rev-vdW-DF2//r2SCAN+rVV10 gives the etch step (*Si)2SiF2 + H(g) → (*Si)SiHF2 + *Si• (H• breaking the Si-Si back bond; once the site has reacted with 1 F2) on Si(100)-(2×1):F with one F on each dimer atom (1.18 nm² cell) (remark: not checked against measurements; its electronic state is in doubt) a reaction energy from the separated reactants to the product, at the best site found of -1.46 eV.